DFT results

## AlN, Mg–Si defect pair (Mg_{Al}–Si_{Al}), charge +1, spin 1/2, about C1 symmetry, nucleus: N with 4 Al at 1.89 to 1.90 Å, 2.91 Å from the atom with the most spin
HSE06 results
¹⁴N Fermi contact hyperfine constant: 2.48 MHz
dipolar hyperfine coupling T of ¹⁴N (A∥ = A_iso + 2T): 3.27 MHz
C_Q(¹⁴N): 0.40 MHz
EFG asymmetry (V_xx − V_yy)/V_zz: 0.21
Voronoi atomic spin population ρ: 0.058 electrons
site-projected net spin of s character (PAW sphere): 0.002 electrons